Computed values

amorphous Si₃N₄ with 4.3 NH₂ and 4.3 NH per 100 Å² of surface, reaction N-H* + Ru(EtCp)2 → N-Ru(EtCp)* + EtCpH (Ru(EtCp)2 = bis(ethylcyclopentadienyl)ruthenium) at a full inhibitor layer of hexafluoroacetylacetone (enol) (bound by Hhfac + NH2* → C5HO2F6* + NH3; 1.7 per nm²), less one molecule per cell,, 1.16 nm² surface unit cell
functional: optB88-vdW//r²SCAN+rVV10
remark: not checked against measurements; its edge-sharing tetrahedra may be unusually reactive; one patch of a glass that a learned potential made; the slab has a lower form
E_TS relative to the separated reactants: 1.03 eV
transition-state energy relative to the adsorbed state: 2.52 eV
change in transition-state energy due to the inhibitor (inhibited − uninhibited, most favorable site on each): -0.27 eV
E(adsorbed products) − E(separated reactants): 0.12 eV
energy of the separated products relative to the separated reactants: 1.60 eV

HfZrO₄ (Pc), Hf-site Al (Al_Hf), polar orthorhombic, layer-by-layer Hf/Zr ordering on (001), defect charge 0, total spin 1/2, defect point group ≈ C1
functional: HSE06
remark: a lower, rearranged state exists
total spin-up minus spin-down population of the Al atoms: -0.01 electrons
total spin-up minus spin-down population of the Hf atoms: -0.01 electrons
total spin-up minus spin-down population of the O atoms: 1.03 electrons
total spin-up minus spin-down population of the Zr atoms: -0.01 electrons

decomposition of surface-bound CH₂CH₂OH to surface-bound CH₂CHOH and hydrogen adatom on Rh(111)
functional: optB88-vdW//rev-vdW-DF2
remark: the same calculation in rev-vdW-DF2 missed its lab check
activation energy (E_a) relative to the adsorbed reactant state: 0.65 eV

Ag at the Cu(111)/α-quartz SiO₂(0001) coincidence interface with O-terminated SiO₂, lowest-energy site, one solute atom per 0.66 nm², 4:1 surface unit cell match, twist angle 0°, SiO₂ strain 2.8% and 2.8%
functional: r²SCAN
remark: an idealized interface, with no sites tried inside the SiO2
closest Ag-O separation at the solute atom: 2.34 Å
closest Ag-Cu separation at the solute atom: 2.57 Å
net atomic charge of the Ag solute (Bader): 0.10 e
silver solute atomic volume from Voronoi analysis: 13.7 Å3

Zr5Pb3Sn (P63/mcm), r2SCAN structure
functional: r²SCAN with spin–orbit coupling
specific Sharvin conductance, (0001) plane: 0.379 ×10¹⁵ S/m²
specific Sharvin conductance, (101̄0) plane: 0.238 ×10¹⁵ S/m²
specific Sharvin conductance, (112̄0) plane: 0.239 ×10¹⁵ S/m²
specific Sharvin conductance, (101̄1) plane: 0.343 ×10¹⁵ S/m²

substitutional Si on the Sc sublattice at the L12 Al₃Sc Σ11[11̄0](113) STGB, X_Sc substitutional at the GB, distance to GB plane 1.4 Å, one X atom per 1.11 nm²
functional: r²SCAN
remark: not checked against measurements
E_seg vs. substitutional solute in bulk Al₃Sc (E_seg < 0: segregation favored): -1.36 eV

gaseous SiH3OC(CF3)(CHC(CF3)(O))
functional: PBE0-D3(BJ)
shortest C-O bond length: 1.210 Å
longest C-O bond length: 1.31 Å
shortest C-C bond length: 1.350 Å
longest C-C bond length: 1.55 Å
d(C-H): 1.08 Å
d(Si-O): 1.70 Å

GaAs (F4̄3m), primary knock-on arsenic atom, struck atom coordinated to 4 Ga, 144 atoms per cell, 0 K, momentum transfer along [0.75 0.4 1], 54° off the direction to a bonded atom, As lying 3.8 Å downrange at a lateral offset of 1.3 Å
functional: r²SCAN molecular dynamics
remark: not checked against measurements
stored energy E_stored of the relaxed displacement damage from a primary knock-on atom of 14.3 eV: 2.65 eV
stored energy E_stored of the relaxed displacement damage from a primary knock-on atom of 15.7 eV: 7.16 eV
stored energy E_stored of the relaxed displacement damage from a primary knock-on atom of 17.2 eV: 7.10 eV